Calculated properties

ruthenium (P6₃/mmc, #194), off-center O on the Ru site by GGA-PBEsol (remark: not checked against measurements) → formation energy relative to that of O's most stable site 0.69 eV